DFT results

When Ag on Al's site in wurtzite AlN (space group P63mc) (charge -1, spin 1/2, about C3v symmetry, nucleus: Al with 4 N at 1.84 to 1.91 Å, 4.97 Å from the atom with the most spin, mean of 3 alike) is calculated with HSE06 hybrid DFT (remark: the isotropic part lacks core polarization), the isotropic ²⁷Al HFCC is 1.86 MHz and the b(²⁷Al) = (A∥ − A_iso)/2 is 0.82 MHz.
We ran DD-PBE0 on HSE06 geometries on Ag_i in corundum (alumina) (charge +2, spin 1/2, about Ci symmetry, nucleus: O with 4 Al at 1.84 to 1.98 Å, 4.63 Å from the atom with the most spin, mean of 2 alike) and found that its ¹⁷O hyperfine coupling (Axx + Ayy + Azz)/3 is -1.94 MHz, its anisotropic ¹⁷O hyperfine coupling constant b (A∥ = a + 2b) is -0.95 MHz, its ¹⁷O quadrupolar coupling constant CQ is 2.35 MHz and its site spin magnetisation (Voronoi-cell integration) is 0.005 electrons.